At the r2SCAN+U+rVV10 level, K3Ti2Br9 (P21) (remark: elastically unstable) shows a stiffness matrix element C46 of -0.7 GPa.
According to DFT-r2SCAN, hexagonal Mg3Pt (P6_3/mmc) has a stiffness matrix element C11 of 120 GPa, a stiffness matrix element C12 of 68.7 GPa, a stiffness matrix element C13 of 42.8 GPa, a stiffness matrix element C33 of 141 GPa and a stiffness matrix element C44 of 16.6 GPa.
According to r2SCAN+rVV10, monoclinic RbCrP2Se3S4 (C2) has a stiffness matrix element C44 of 4.0 GPa, a stiffness matrix element C55 of 9.3 GPa, a stiffness matrix element C66 of 22.8 GPa, a stiffness matrix element C15 of 3.6 GPa, a stiffness matrix element C25 of -2.4 GPa and a stiffness matrix element C35 of 0.7 GPa.
At the DFT-r2SCAN level, YPd4Au3 (Pmma) shows a stiffness matrix element C44 of 46.2 GPa, a stiffness matrix element C55 of 27.4 GPa and a stiffness matrix element C66 of 48.3 GPa.